1. Sr$_{2}$RhTaO$_{6}$ in P2$_{1}$/c, #14: r2SCAN+rVV10 total magnetic moment per atom 0.00 μB per atom
2. CrMn$_{3}$NiSb$_{4}$ in Pm, #6: r2SCAN maximum local magnetic moment 3.99 μB, saturation magnetisation μ_0M_s 0.96 T, magnitude of the spin polarization at the Fermi level 51 %, energy advantage of parallel spin alignment over the best alternative arrangement 8 meV per magnetic atom
3. Au/Pd(100) grown at +2% strain, 365 K and 0.2 ML s⁻¹: PBE barriers and bonds in kinetic Monte Carlo log10 of the number of islands per cm² 12.67, seed-layer fraction not covered at 1 monolayers 2.53 %
4. WS$_{2}$:Nb (N_Nb = 10^20.7 cm⁻³, T$_{growth}$ = 1100 °C, anion share = 0.65): HSE06 defect energies with mass action common logarithm of the number of holes per cubic centimeter 20.70, log10 of the solubility limit in cm⁻³ 20.56, solute supersaturation Δμ 0.0991 eV
5. Al$_{3}$InAs$_{4}$ on −0.8%-strained Ge$_{7}$Sn (cation first): PBEsol unsigned barrier strain 0.712 %
6. ZnThTeO6 in P312: r2SCAN+rVV10 cell volume per atom 13.1 A^3/atom
7. Ca$_{2}$Pd$_{3}$Ge in R$\bar{3}$m, #166, (0001) slab, differently terminated: r2SCAN E$_{surf}$ 1.05 J m⁻²
8. neutral OV center in 3C-SiC with a back Sn atom under (−1, −1, +0.5)% strain: PBE (216 sites) zero-field splitting parameter D 1089 MHz, ¹³C Fermi contact term at C1 84.3 MHz, anisotropic hyperfine constant b of ¹³C at C1 19.8 MHz
9. YF3 in P63/mmc: r2SCAN enthalpy of formation -4.42 eV atom⁻¹; vs expt.: YF3 (Pnma): formation enthalpy = -1718.4 kJ/mol (298 K)
10. KLiS in P4/nmm, #129: r2SCAN+rVV10 density 2.04 g/cm^3, energy relative to the most stable decomposition products -51 meV per atom, cohesive energy (E$_{coh}$) 3.32 eV atom⁻¹
11. silver tantalate (AgTaO$_{3}$) in R$\bar{3}$c, #167: HSE06 computed bandgap energy 3.41 eV
12. SnO:Na (N_Na = 10^19.7 cm⁻³, T$_{growth}$ = 270 °C, anion share = 1): HSE (33% exact exchange) defect energies in mass action common logarithm of the number of holes per cubic centimeter 19.61, log10 of the number of compensating elementary charges per cm³ 13.99
13. La$_{2}$RhIr in Fm$\bar{3}$m, #225, nonmagnetic calculation: r2SCAN+rVV10 density 10.52 g/cm^3, cohesive energy (E$_{coh}$) 6.11 eV atom⁻¹, D(E$_{F}$) 0.433 per eV per atom
14. fcc lanthanum, (211) slab: PBE E$_{surf}$ 0.78 J m⁻²
15. Sr$_{3}$Pd$_{2}$As$_{3}$ in Cmcm, #63, (001) slab: r2SCAN E$_{surf}$ 0.70 J m⁻²
16. Na$_{3}$AlBr$_{6}$ in C2, #5: HSE06 computed smallest direct gap 4.90 eV
17. ScAl$_{3}$SiC$_{4}$ in P3m1, #156: r2SCAN total magnetic moment per atom 0.00 μB per atom
18. Si: silicon with 2 P added and 1 Si removed, structure a78e8b: r2SCAN net change in energy since the start -0.53 eV
19. RhCu$_{2}$Be$_{2}$ in Cmmm, #65, (010) slab: learned potential, on a structure that it relaxed and DFT didn't H adsorption energy from a machine-learned potential (structure relaxed with the same potential) -0.66 eV, N adsorption energy from a machine-learned potential (structure relaxed with the same potential) -1.31 eV, ΔE$_{ads}$(H*) − ΔE$_{ads}$(N*) (MLFF energies, MLFF-optimised structures) 0.65 eV
20. nitrogen-doped ZnSe with a dopant concentration of 10^20.7 cm⁻³, annealed at 600 °C after growth at 600 °C, an anion share of 0.04 and a hydrogen partial pressure of 10^0 bar: HSE (33% exact exchange) defect energies in mass action common logarithm of the number of holes per cubic centimeter 18.80
21. Hf2IrPt4Au in P-62m, (21-30) surface: r2SCAN E$_{surf}$ 2.01 J m⁻²
22. LaGeSbO6 in P312: r2SCAN+rVV10 cell volume per atom 13.2 A^3/atom
23. Co3AlO6 in R3: r2SCAN K$_{0}$ 272 GPa
24. LuMo$_{6}$Se$_{8}$ Chevrel phase: r2SCAN total magnetic moment per atom 0.00 μB per atom